Simulation summary

Formula, System, Method, Remark, Bond length Ta-H [Å], Shortest bond length Ta-Ta [Å], Longest bond length Ta-Ta [Å], Bond length Ta-Si (to the adsorbate) [Å]
adsorbate-free Ta (110) facet, "surface Ta atom (bonded to H and 10 Ta, and to Si of the adsorbate; 0.1 Å above the adsorbate-free surface's top heavy atom) beside the adsorbed product of the step SiH2Cl* → SiH2* + Cl* (earlier: SiH2Cl2 dissociates at its bond to Cl), coverage 0.81 per nm²", r2SCAN+rVV10, the product may have lower forms, 1.91, 2.81, 3.39, 2.55